With r2SCANh, we obtain for triclinic Cs16 Li7 Na1 O32 Ta8 [No. 1] a theoretical E_g (direct) of 5.78 eV, a theoretical density of 5.48 g cm⁻³ and an energy relative to the most stable decomposition products of 37 meV/atom. With strained cells' stresses (r2SCAN), we obtain for AgThNTe [P4/nmm] (temperature: 600, bands: hse06, carriers: holes, doping: 19) an AMSET input longitudinal modulus of 131 GPa. With a learned potential, harmonic, on a structure that the potential relaxed and DFT didn't, we obtain for tetragonal Bi1 Na1 S4 Si1 [No. 126] a minimum optical mode frequency at Γ from a machine-learning force field (MLFF, imaginary modes negative) of -4 1/cm, a ML-potential frequency of the top Gamma-point phonon excluding the LO shift of 550 1/cm, a phonon ω_min over cell-doubling q (ML potential, < 0 if imaginary) of 1 1/cm and a phonon ω_max (MLIP) of 550 1/cm. Calculations on orthorhombic ordered Ga0.2Al0.8P [No. 36] with HSE yield a theoretical E_g (direct) of 2.55 eV and a theoretical E_g (with SOC) of 2.50 eV.